Q: What does DFT (r2SCAN) give for a Si dangling bond (backed by three Si) with added OH near the interface of SiO2 on Si0.75Ge0.25(001) strained to Si (0.8 Å into the Si0.75Ge0.25 from interface 2) (remark: one site in one model; its depth differs with its charge; this method missed its lab check)?
A: The O-H bond length (charge state 0) is 0.964 Å, the harmonic O-H stretch wavenumber (charge state 0) is 3776 cm-1, the anharmonic O-H stretch wavenumber (charge state 0) is 3603 cm-1, the harmonic O-D stretch wavenumber (charge state 0) is 2749 cm-1 and the anharmonic O-D stretch wavenumber (charge state 0) is 2657 cm-1.